DFT results

Calculations on orthorhombic Ba2CuO3 [Immm] with PBEsol yield an average DOS within approximately ±0.2 eV of the Fermi level of 0.114 states/eV per atom.

Calculations on rutile-type PdF2 [P42/mnm] with PBEsol yield an average DOS within approximately ±0.2 eV of the Fermi level of 0.764 states/eV per atom.

Calculations on the orthorhombic ThPd(001) surface [Pnma] (8.7 Å slab) with r2SCAN (remark: doubtful) yield an average DOS within approximately ±0.2 eV of the Fermi level of 1.034 states/eV per atom.

Calculations on trigonal platinum dibismuthide [P31m] with PBEsol yield an average DOS within approximately ±0.2 eV of the Fermi level of 0.402 states/eV per atom.

With PBE, we obtain for hexagonal WSiC2 [P6_3mc] an average DOS within approximately ±0.2 eV of the Fermi level of 0.477 states/eV per atom, a modulus of rigidity (Hill average) of 98.01 GPa, an E_VRH of 256.0 GPa, an elastic stiffness coefficient c11 of 387.8 GPa, an elastic stiffness coefficient c12 of 132.6 GPa and an elastic stiffness coefficient c13 of 121.3 GPa.

With PBEsol, we obtain for the (001) facet of cubic palladium diselenide (PdSe2) [Pa-3] (12.5 Å slab) an average DOS within approximately ±0.2 eV of the Fermi level of 0.453 states/eV per atom.

With rev-vdW-DF2, we obtain for orthorhombic SnPbGe2 [Pmn2_1] (remark: doubtful) an average DOS within approximately ±0.2 eV of the Fermi level of 0.119 states/eV per atom.

With WC, we obtain for the orthorhombic Ta3CN2(010) surface [Amm2] (18.3 Å slab) an average DOS within approximately ±0.2 eV of the Fermi level of 0.346 states/eV per atom.

Calculations on the corundum-type titanium(III) oxide(0001) surface (9.3 Å slab) with LDA yield an average DOS within approximately ±0.2 eV of the Fermi level of 1.045 states/eV per atom.

Calculations on a (001)-oriented film of niobium (Nb) (roughly 12 angstroms thick) with PBEsol yield an average DOS within approximately ±0.2 eV of the Fermi level of 1.314 states/eV per atom.

Calculations on an atomically thin sheet of monoclinic BiTaS4 [Cm] (4 ML) with r2SCAN (remark: doubtful) yield an average DOS within approximately ±0.2 eV of the Fermi level of 0.225 states/eV per atom.

With PBE, we obtain for the E-phase TiNiSi(010) surface (5.4 Å slab) an average DOS within approximately ±0.2 eV of the Fermi level of 1.274 states/eV per atom.

Calculations on monoclinic Cu2NI [C2] with PBEsol yield an average DOS within approximately ±0.2 eV of the Fermi level of 0.688 states/eV per atom and an average electron speed at the Fermi level of 3.386 10⁵ m/s.

Calculations on the (10-10) surface of Ti3CN2 [P-3m1] (7.8 Å film) with PBE (remark: doubtful: the average over energy may be far from the value at the Fermi level itself, and can even change the other way) yield an average DOS within approximately ±0.2 eV of the Fermi level of 0.403 states/eV per atom.

Calculations on the (001) facet of orthorhombic nickel monosilicide (NiSi) [Pmmn] (4.7 Å slab) with PBEsol (remark: doubtful) yield an average DOS within approximately ±0.2 eV of the Fermi level of 0.352 states/eV per atom.

With vdW-DF-C09, we obtain for an atomically thin sheet of monoclinic LuNbSe6 [Pm] (2 ML) (remark: doubtful) an average DOS within approximately ±0.2 eV of the Fermi level of 0.242 states/eV per atom.

With PBE, we obtain for a (110)-oriented film of nickel monoaluminide (NiAl) (~8 Å thick, outermost Al replaced by Pt) an average DOS within approximately ±0.2 eV of the Fermi level of 0.786 states/eV per atom.

With r2SCAN+rVV10, we obtain for an atomically thin sheet of trigonal NbSn3S8 [P-3m1] (2 ML) (remark: doubtful: the cells may differ in a second way, such as a distortion that only some of them made, so their differences needn't come from the stated change) an average DOS within approximately ±0.2 eV of the Fermi level of 0.326 states/eV per atom.

With r2SCAN, we obtain for the cubic Ta3Ti(110) surface [Fm-3m] (4.7 Å slab) an average DOS within approximately ±0.2 eV of the Fermi level of 1.206 states/eV per atom.

With r2SCAN, we obtain for the (10-10) surface of hcp Ni [P63/mmc] (8.6 Å film) an average DOS within approximately ±0.2 eV of the Fermi level of 1.282 states/eV per atom, a spin polarization P close to the Fermi level of -77.86 % and a largest local magnetic moment (spin contribution) of 0.917 Bohr magnetons.

With r2SCAN, we obtain for orthorhombic CoPtGeSi [Pmc2_1] an average DOS within approximately ±0.2 eV of the Fermi level of 0.201 states/eV per atom.

Calculations on a (110) film of Li (about 7 Å thick) with PBE yield an average DOS within approximately ±0.2 eV of the Fermi level of 0.528 states/eV per atom.

Calculations on the orthorhombic Ti2CrSi6(001) surface [C222] (12.9 Å slab) with PBEsol (remark: doubtful) yield an average DOS within approximately ±0.2 eV of the Fermi level of 0.660 states/eV per atom.

Calculations on monoclinic RuCoGeSi [P2_1] with r2SCAN yield an average DOS within approximately ±0.2 eV of the Fermi level of 0.080 states/eV per atom, a spin polarization P close to the Fermi level of 21.89 % and a largest local magnetic moment (spin contribution) of 1.043 Bohr magnetons.

Calculations on the (110) surface of Na2CdSi [F-43m] (12.3 Å film) with r2SCAN (remark: doubtful) yield an average DOS within approximately ±0.2 eV of the Fermi level of 0.033 states/eV per atom.

With PBE+D3, we obtain for orthorhombic copper gallium sulfide (CuGaS2) [Pmn2_1] an average DOS within approximately ±0.2 eV of the Fermi level of 0.034 states/eV per atom.

Calculations on a (100) film of HfSi (about 10 Å thick, with Zr for the outermost Hf) with r2SCAN yield an average DOS within approximately ±0.2 eV of the Fermi level of 0.505 states/eV per atom.

With PBE+D3, we obtain for the beta-strontium disilicide(110) surface [I4_1/amd] (6.2 Å slab) an average DOS within approximately ±0.2 eV of the Fermi level of 0.345 states/eV per atom.

Calculations on an atomically thin sheet of trigonal ZrSeTe [P3m1] (1-layer) with r2SCAN yield an average DOS within approximately ±0.2 eV of the Fermi level of 0.192 states/eV per atom.

With LDA, we obtain for monoclinic PtNiGeSi [P2_1/m] an average DOS within approximately ±0.2 eV of the Fermi level of 0.353 states/eV per atom.

With PBEsol, we obtain for trigonal Si2CGe [P3m1] an average DOS within approximately ±0.2 eV of the Fermi level of 0.162 states/eV per atom and an average electron speed at the Fermi level of 4.723 10⁵ m/s.

Calculations on an atomically thin sheet of hexagonal ReSTe [P6_3mc] (2 ML) with MS2 yield an average DOS within approximately ±0.2 eV of the Fermi level of 0.794 states/eV per atom.